Within r²SCAN on HSE06 geometries, Zn at the Al position (Zn_Al) in sapphire (alumina) (charge 0, spin 1/2, about C1 symmetry) is found to have a net spin magnetization summed over all Al sites of -0.01 electrons, a net spin magnetization summed over all O sites of 0.87 electrons and a net spin magnetization summed over all Zn sites of 0.14 electrons.